DFT results

Within HSE06 on r2SCAN geometries, an In atom (bonded to 5 O; 3.58 Å from the defect) at interstitial H (charge -1; as H on metal; nearest metals In at 2.0 Å, In at 2.0 Å, Zn at 2.4 Å, Zn at 2.8 Å and In at 3.6 Å) in amorphous InGaZnO_x (In/Ga/Zn molar ratio 5/1/3) (remark: such values missed their lab check, which had only other elements; a learned potential made the glass; usually not the lowest form at this charge) is found to have a quadrupole coupling C_Q of ¹¹⁵In of 241 MHz.

Within HSE06 on r2SCAN geometries, an O atom (bonded to 3 In and 1 Ga at 2.10 to 2.20 Å) in a-InGaO (In:Ga = 3:1) (defect-free, quenched sample 4) (remark: such values missed their lab check; a learned potential made the glass) is found to have a quadrupole coupling C_Q of ¹⁷O of 2.50 MHz.